First-principles data

Calculations on a Sn dopant on a Hf site paired with a Si dopant on a Hf site in monoclinic HfO₂ [P2₁/c, No. 14] (defect charge 0, C1 point symmetry) with DFT-r2SCAN yield an average Si–O bond length over 4 bonds to the defect Si of 1.670 Å and a net μ_spin of 0 μB.

Calculations on a Si dopant on a Ga site paired with a Si dopant on a Ga site in indium gallium zinc oxide (InGaZnO₄) [P2/m, No. 10] (ordered rows of gallium and zinc, defect charge +2, slightly distorted from C_2h to C_i) with RPBE at r²SCAN's lattice yield a Si–O separation averaged over 4 neighbouring O atoms around the defect's other Si atom of 1.658 Å and an average Si–O bond length over 4 bonds to one of the two Si atoms in the defect of 1.658 Å.